Simulation summary

r2SCAN run on Hf2CTe (space group P63/mmc) finished: net spin moment = 0.00 μ_B/atom
r2SCAN run on La4Si3 (space group I-43d) finished: net spin moment = 0.00 μ_B/atom
r2SCAN run on HfTaC (space group P3m1) (remark: the magnetic order is undecided) finished: net spin moment = 0.12 μ_B/atom
r2SCAN+rVV10 run on K2AgGaH6 (space group Fm-3m) finished: net spin moment = 0.00 μ_B/atom
r2SCAN run on La2GaSbO7 (space group Imma) finished: net spin moment = 0.00 μ_B/atom
r2SCAN+rVV10 run on BiIrSe3 (space group Pnma) finished: net spin moment = 0.00 μ_B/atom
r2SCAN run on Rh2Ir (space group I41/amd) finished: net spin moment = 0.00 μ_B/atom
r2SCAN run on La2AgSi3 (space group P-6m2) finished: net spin moment = 0.00 μ_B/atom
r2SCAN run on Rb7Pb7O9(BO3) (space group R3) finished: net spin moment = 0.00 μ_B/atom
r2SCAN+rVV10 run on MoTeSe (space group P63mc) finished: net spin moment = 0.00 μ_B/atom
r2SCAN run on TlYTe4 (space group I4/mcm) finished: net spin moment = 0.00 μ_B/atom
HSE06+D3 run on Al5BiSb4 (space group R3m) finished: net spin moment = 0.00 μ_B/atom
r2SCAN run on ordered KGeTa0.25Nb0.75O5 (space group P21) finished: net spin moment = 0.00 μ_B/atom
r2SCAN run on BaSr3Hf4Ge4O20 (space group P2) finished: net spin moment = 0.00 μ_B/atom
r2SCAN run on antifluorite Ca2Si finished: net spin moment = 0.00 μ_B/atom
r2SCAN run on GaZr7N8 (space group Fm-3m) finished: net spin moment = 0.00 μ_B/atom
r2SCAN run on Sr3MoO6 (space group P1) finished: net spin moment = 0.00 μ_B/atom
r2SCAN run on ZnAu2GeS4 (space group P-4) finished: net spin moment = 0.00 μ_B/atom
r2SCAN run on L10 NiPt finished: net spin moment = 0.65 μ_B/atom [measured: NiPt (disordered, Fm-3m): saturation moment per atom = 0.25 μB (disordered, vibrating sample magnetometer)]
r2SCAN run on FeN4 (space group P-1) finished: net spin moment = 0.00 μ_B/atom
r2SCAN+rVV10 run on Ba5In2Se8 (space group Cmcm) finished: net spin moment = 0.00 μ_B/atom
r2SCAN run on ordered Mg0.125Zn0.875O (space group F-43m) finished: net spin moment = 0.00 μ_B/atom
r2SCAN run on ordered AgIn0.5Al0.5Te2 (space group P2221) finished: net spin moment = 0.00 μ_B/atom
r2SCAN run on Pd3SnO8 (space group P21/m) finished: net spin moment = 0.00 μ_B/atom
r2SCAN run on GaAl2N3 (space group Pnnm) finished: net spin moment = 0.00 μ_B/atom
r2SCAN run on orthorhombic PdSe2 (space group Pbca) finished: net spin moment = 0.00 μ_B/atom
HSE06 run on K2ZnSiS4 (space group Fddd) finished: net spin moment = 0.00 μ_B/atom
r2SCAN run on Ba2Al6SnTe12 (space group C2) finished: net spin moment = 0.00 μ_B/atom
r2SCAN run on AgPdO3 (space group Cmmm) (remark: the magnetic order is undecided) finished: net spin moment = 0.06 μ_B/atom
r2SCAN+rVV10 run on MgPo (space group P63/mmc) finished: net spin moment = 0.00 μ_B/atom
r2SCAN run on Os8Al4Ge3Si6 (space group Cc) finished: net spin moment = 0.00 μ_B/atom
PBEsol run on Sc2TiNb2In (space group P4/mmm) finished: net spin moment = 0.00 μ_B/atom